## KTlLi3I5 [Cm]
revPBE0 results
remark: doubtful: it includes the strain energy of another functional's geometry
mixing enthalpy with respect to C2/m K2Li3I5 and C2/m Tl2Li3I5: -0.088 meV atom⁻¹